DFT results

silicon, V$_{Si}$-C$_{Si}$ complex, in its lowest form at each charge / DD-r2SCAN (remark: the spin is unsure) / lowest principal value of the force dipole tensor at defect charge q = 0 (positive when it dilates the crystal): -32.3 eV / middle principal value of the elastic dipole tensor P$_{ij}$ at q = 0 (positive = expands the crystal): -16.1 eV / largest eigenvalue of the defect force-dipole tensor at charge 0 (positive when the defect expands the lattice): -4.6 eV